Simulation summary

formula  symmetry  functional  enthalpy of formation [eV per atom]
tetragonal Al2ZnZr3  P4/mmm, tetragonal  AM05  -0.4